Simulation summary

* SrTlAlTeSe3 (Aem2, no. 39): DFT-r2SCAN crystallographic density D_x 5.146 g/cc, average nearest-neighbour interatomic distance 2.609 Å, unit-cell parameter a 6.842 Å, b 11.33 Å, cell parameter along the c axis 11.38 Å, average of the 4 shortest interatomic distances from the Tl site 2.748 Å